Computed values

Calculations on TiGe₂O₆ (C2) with SCAN (remark: doubtful: it includes the strain energy of another functional's geometry) yield an energy of mixing from GeO2 and TiO2 in the P3221 structure of -2.197 meV/atom.
Calculations on Ti₂GeO₆ (C2) with GGA-PBEsol yield an energy of mixing from GeO2 and TiO2 in the P3221 structure of 1.158 meV/atom.